Simulation summary

Au5Ta in P4/mmm, uniaxially strained by +0.75% along [100] by PET-OMat-S (machine-learned potential) -> energy difference ΔE with respect to the unstrained lattice 0.246 meV/atom, uniaxial tensile stress (negative in compression) 0.538 GPa
Ge3Bi2Te6 in R-3m, +3.6% shear strain between [1-100] and [0001] by r2SCAN+rVV10 -> energy difference ΔE with respect to the unstrained lattice 2.074 meV/atom, σ_shear 0.411 GPa
ordered Hg0.4Zn0.6Te in I-4m2, +1.5% (001) biaxial strain by GGA-PBEsol -> energy difference ΔE with respect to the unstrained lattice 1.990 meV/atom, mean biaxial stress (tension positive) 0.768 GPa
Ce2Cl5O2 in Cmmm, -1.5% (010) biaxial strain by SevenNet-l3i5 (machine-learned potential) -> energy difference ΔE with respect to the unstrained lattice 4.330 meV/atom, mean biaxial stress (tension positive) -1.565 GPa
hexagonal gallium(II) sulfide, shear strain of +6.75% between the [11-20] and [1-100] directions by PET-MAD-S 1.6+D3(BJ) (machine-learned potential) -> energy difference ΔE with respect to the unstrained lattice 12.22 meV/atom, σ_shear 2.755 GPa
CuInSe3SnTe in P1, uniaxially strained by +1.2% along [010] by r²SCAN -> energy difference ΔE with respect to the unstrained lattice 0.317 meV/atom, uniaxial tensile stress (negative in compression) 0.333 GPa
Cs2AuBi in Cmcm, +1.5% biaxial strain in the (100) plane by MACE-MPA-0 (machine-learned potential) -> energy difference ΔE with respect to the unstrained lattice 1.646 meV/atom, mean biaxial stress (tension positive) 0.368 GPa
rock-salt potassium bromide in Fm-3m, uniaxially strained by -1.5% along [111] by GGA-PBEsol -> energy difference ΔE with respect to the unstrained lattice 0.346 meV/atom, uniaxial tensile stress (negative in compression) -0.195 GPa
Pb7SSe5Te in R3m, uniaxially strained by +1.5% along [0001] by PET-OMat-S (machine-learned potential) -> energy difference ΔE with respect to the unstrained lattice 0.792 meV/atom, uniaxial tensile stress (negative in compression) 0.563 GPa
GeHf2 in I4/mcm, -1.6% (110) biaxial strain by HSE06 (remark: doubtful) -> energy difference ΔE with respect to the unstrained lattice 8.986 meV/atom
vysotskite (palladium sulfide), uniaxially strained by -1.2% along [100] by r²SCAN -> energy difference ΔE with respect to the unstrained lattice 0.885 meV/atom, uniaxial tensile stress (negative in compression) -1.324 GPa
AgAuGa4Pt2 in Pm, +2% (010) biaxial strain by GGA-PBEsol (remark: doubtful) -> energy difference ΔE with respect to the unstrained lattice 4.251 meV/atom
Co2CrMnZr2 in Cmcm, +3% (100) biaxial strain by SevenNet-l3i5 (machine-learned potential) -> energy difference ΔE with respect to the unstrained lattice 20.03 meV/atom, mean biaxial stress (tension positive) 7.011 GPa
anatase titanium dioxide, -2% (001) biaxial strain by WC -> energy difference ΔE with respect to the unstrained lattice 8.076 meV/atom, mean biaxial stress (tension positive) -5.423 GPa
ordered CdS0.2Se0.2Te0.6 in Cm, +3% (001) biaxial strain by PET-OMat-S (machine-learned potential) -> energy difference ΔE with respect to the unstrained lattice 7.308 meV/atom, mean biaxial stress (tension positive) 1.199 GPa
Cu8Ge in I4/mmm, +1% biaxial strain in the (001) plane by PET-MAD-S 1.6 (machine-learned potential) -> energy difference ΔE with respect to the unstrained lattice 0.808 meV/atom, mean biaxial stress (tension positive) 1.054 GPa
ordered In0.5Ga0.5N in R3m, shear strain of +1.2% between the [11-20] and [1-100] directions by GFN1-xTB (tight binding) -> energy difference ΔE with respect to the unstrained lattice 0.271 meV/atom, σ_shear 0.492 GPa
Mn2Ti7 in C2/m, ε_biax = +1.6% in the (001) plane, all other strains zero by SevenNet-l3i5 (machine-learned potential) -> energy difference ΔE with respect to the unstrained lattice 6.568 meV/atom, mean biaxial stress (tension positive) 4.126 GPa
nickel oxide (NiO) in R-3m, uniaxially strained by +0.75% along [1-100] by rigid-ion Morse (force field) -> energy difference ΔE with respect to the unstrained lattice 0.446 meV/atom, uniaxial tensile stress (negative in compression) 2.111 GPa
VZnGa2 in I-4m2, +2.4% uniaxial strain along [001] by PET-MAD-S 1.6 (machine-learned potential) -> energy difference ΔE with respect to the unstrained lattice 5.034 meV/atom, uniaxial tensile stress (negative in compression) 4.527 GPa
Br6CdPb2 in P-31m, uniaxially strained by -0.5% along [11-20] by r2SCAN+rVV10 -> energy difference ΔE with respect to the unstrained lattice 0.089 meV/atom, uniaxial tensile stress (negative in compression) -0.127 GPa
CdHg3S4 in P-43m, -3% biaxial strain in the (110) plane by Stillinger-Weber (force field) -> energy difference ΔE with respect to the unstrained lattice 16.26 meV/atom, mean biaxial stress (tension positive) -3.505 GPa
ZrSnSe4, sheet, -1% biaxial strain in its plane by PET-MAD-S 1.6 (machine-learned potential) -> energy difference ΔE with respect to the unstrained lattice 2.028 meV/atom, average in-plane stress (tensile positive) -0.778 N/m
TaV7 in I4/mmm, shear strain of +4.5% between the [001] and [100] directions by r²SCAN (remark: doubtful) -> energy difference ΔE with respect to the unstrained lattice 0.961 meV/atom